Crystal; System; Functional; Carbon-iodine distance in the activated complex (bond being broken) [Å]; Absolute value of the transition-state imaginary frequency, frozen slab [1/cm]; net atomic Bader charges summed over the adsorbate in the transition state [e]; Zero-point energy contribution to the forward activation barrier [eV]
surface reaction CH3CH2I_ads → C2H5_ads + I_ads on Rh(111) with 6.0 × 10¹⁴ cm⁻² of preadsorbed Cl; cell cross-section 1.01 nm^2; rev-vdW-DF2; 2.64; 155; 0.36; -0.06